Computed values

Compound  Case  Functional  Remark  Electron affinity [eV]  lab value
GeAsSe  neutral germanium vacancy (V_Ge) (site 1 of 2) in a sheet, 24-atom simulation cell  GGA-PBEsol  -  4.3  -
monoclinic HfO2  (001) face, 10.5 Å slab  HSE  doubtful: the cells may differ in a second way, such as a distortion that only some of them made, so their differences needn't come from the stated change  2.5  HfO2 (phase not stated): electron affinity 2.7 eV